Calculated properties

With PBE+rVV10L, we obtain for GeSiCSn (space group P3m1) (remark: doubtful: it includes the strain energy of another functional's geometry) a formation energy of 0.4 eV atom⁻¹.
Calculations on Y2Mn2AlSb (space group Amm2) with MACE-MPA-0 (machine-learned potential) yield a formation energy of -0.3 eV atom⁻¹.
With DFT-PBE, we obtain for BeNi3Al2 (space group Cmmm) a formation energy of -0.6 eV atom⁻¹.
Calculations on β-BeO with SevenNet-l3i5 (machine-learned potential) yield a formation energy of -2.7 eV atom⁻¹. As measured, BeO (P63mc) has a formation enthalpy of -145 kcal/mol (298 K).
Calculations on Sb2SeS2 (space group Pnma) with DFT (LDA) (remark: doubtful: it includes the strain energy of another functional's geometry) yield a formation energy of -0.3 eV atom⁻¹.
Calculations on Nb2SiN (space group Amm2) with optB88-vdW (remark: doubtful: it includes the strain energy of another functional's geometry) yield a formation energy of -0.5 eV atom⁻¹.
With MACE-MPA-0 (machine-learned potential), we obtain for a nanosheet of ZrTiSn2S8 a formation energy of -0.8 eV atom⁻¹.
With DFT-PBEsol, we obtain for Si2GeN4 (space group P2_1/m) (remark: doubtful) a formation energy of -0.9 eV atom⁻¹.
With DFT-r2SCAN, we obtain for W3MoS2O6 (space group Cm) (remark: doubtful: it includes the strain energy of another functional's geometry) a formation energy of -1.7 eV atom⁻¹.
Calculations on Al10Sb5PAs4 (space group P1) with BLYP+D3(BJ) (remark: doubtful: it includes the strain energy of another functional's geometry) yield a formation energy of -0.4 eV atom⁻¹.
Calculations on ZrAs2 (space group Pnma) with DFT-PBE yield a formation energy of -0.9 eV atom⁻¹.
Calculations on HfZrSiN4 (space group I212121) with r2SCAN+rVV10 (remark: doubtful: it includes the strain energy of another functional's geometry) yield a formation energy of -1.7 eV atom⁻¹.
With DFT (LDA), we obtain for a nanosheet of CuSiO3 (space group Pmma) (1 layer) (remark: not the ground state; doubtful: it includes the strain energy of another functional's geometry) a formation energy of -2.0 eV atom⁻¹.
With DFT-r2SCAN, we obtain for Ba4HfSnPb2O12 (space group I4/mmm) (remark: doubtful: it includes the strain energy of another functional's geometry) a formation energy of -2.5 eV atom⁻¹.
Calculations on HfZrGe2O8 (space group P422) with DFT-PBE yield a formation energy of -2.5 eV atom⁻¹.
With DFT-PBE, we obtain for Cs5AgSe3 (space group P-62m) a formation energy of -0.9 eV atom⁻¹.